Computed values

Li<sub>3</sub>GaSiO<sub>5</sub> in Pna2<sub>1</sub>, orthorhombic / DFT (r2SCAN) (remark: signs depend on the cell's orientation) / electro-optic coefficient r<sub>33</sub>: 1.64 pm/V / electro-optic coefficient r<sub>42</sub>: -0.55 pm/V / electro-optic coefficient r<sub>23</sub>: -0.36 pm/V / electro-optic coefficient r<sub>51</sub>: -0.27 pm/V / electro-optic coefficient r<sub>13</sub>: -0.13 pm/V
Hf3ZrO8 in P1 / DFT (r2SCAN) (remark: signs depend on the cell's orientation) / electro-optic coefficient r<sub>32</sub>: -7.11 pm/V / electro-optic coefficient r<sub>22</sub>: 6.75 pm/V / electro-optic coefficient r<sub>12</sub>: -2.41 pm/V / electro-optic coefficient r<sub>43</sub>: -1.93 pm/V / electro-optic coefficient r<sub>61</sub>: -1.22 pm/V / electro-optic coefficient r<sub>33</sub>: -0.27 pm/V
sodalite-type Li<sub>4</sub>Be<sub>3</sub>(PO<sub>4</sub>)<sub>3</sub>Cl / DFT (r2SCAN) (remark: signs depend on the cell's orientation) / electro-optic coefficient r<sub>41</sub>: -0.33 pm/V
Ga₂TeSeS in Cc, #9 / r²SCAN and r²SCAN+rVV10 (remark: signs depend on the cell's orientation) / electro-optic coefficient r<sub>33</sub>: 4.20 pm/V / electro-optic coefficient r<sub>13</sub>: -3.43 pm/V / electro-optic coefficient r<sub>11</sub>: 2.70 pm/V / electro-optic coefficient r<sub>23</sub>: -1.76 pm/V / electro-optic coefficient r<sub>51</sub>: -1.53 pm/V / electro-optic coefficient r<sub>42</sub>: -1.41 pm/V